First-principles data

1. Pd<sub>4</sub>CuAl [No. 12]: r2SCAN incompressibility 174 GPa
2. KMnCl<sub>3</sub>·2H<sub>2</sub>O [No. 2]: r2SCAN+U incompressibility 20 GPa